## WMo2CrN4 (space group P-6m2), neutral Mo vacancy, 32-atom cell
DFT (r2SCAN) results
mean outward shift of the defect site's first shell of neighbours: -0.010 Å
largest shift of a host atom: 0.108 Å